Calculations on a surface N atom (bonded to H and Si, and to Si of the adsorbate; level with the adsorbate-free surface's top heavy atom) beside the adsorbed product of the step N-H* + N-SiCl3* → (N)2SiCl2* + HCl (earlier: SiCl4 binds at N-H and loses Cl as HCl) on β-Si$_{3}$N$_{4}$ (0001) with surface densities of 6.0 nm⁻² for NH$_{2}$ and 6.0 nm⁻² for NH (coverage 0.67 per nm²) with r²SCAN ΔSCF on r²SCAN+rVV10 geometries (remark: its lab check passed, but had no case like this; the product may have lower forms) yield a core-level N 1s binding energy (from the vacuum level of the adsorbate-free surface, calibrated to one measured line) of 401.91 eV, a core-level N 1s binding-energy shift (relative to the substrate's own line) of 1.49 eV, an initial-state part of the N 1s shift (relative to the substrate's own line) of 0.88 eV and a final-state (screening) part of the N 1s shift (relative to the substrate's own line) of 0.61 eV.